First-principles data

Q: What does RPBE//rev-vdW-DF2 give for the reaction Mo((CH3)3CN)2Cl2(g) + 4 (CH3)3CNH2(g) → Mo(s) + 6 HCN(g) + 18 CH3(g) + 2 HCl(g) (remark: this method missed its lab check, putting depositions too far uphill)?
A: The electronic reaction energy is 41.75 eV, the reaction free energy with each gas at 1 bar (200 °C) is 21.99 eV, the reaction free energy with each gas at 1 bar (300 °C) is 18.57 eV and the reaction free energy with each gas at 1 bar (400 °C) is 15.16 eV.